At the HSE level, orthorhombic IrNiCu2 (space group Pmm2, #25) (remark: doubtful: it includes the strain energy of another functional's geometry) shows a formation energy per atom of 0.2 eV atom⁻¹.